DFT results

With MACE-MPA-0 (machine-learned potential), we obtain for NbOsAs (F-43m) a compression modulus of 210 GPa. Calculations on ScPt2Zn (I4/mmm) with GGA-PBEsol yield a compression modulus of 179 GPa. With GGA-PBEsol, we obtain for KNa₂YCl₆ (R3) a compression modulus of 19 GPa. With r²SCAN, we obtain for MnFe (P4/mmm) a compression modulus of 314 GPa. With EAM (force field), we obtain for Ti₃Mo (P4/nmm) (remark: doubtful: the cell is unstable against strain in DFT) a compression modulus of 138 GPa. With GGA-PBEsol, we obtain for CaLaAuCu (P3m1) a compression modulus of 58 GPa. Calculations on Ba2AuAs (R-3m) with GGA-PBEsol yield a compression modulus of 28 GPa. Calculations on HgMg₃S₂Te₂ (P3m1) with GGA-PBEsol yield a compression modulus of 44 GPa.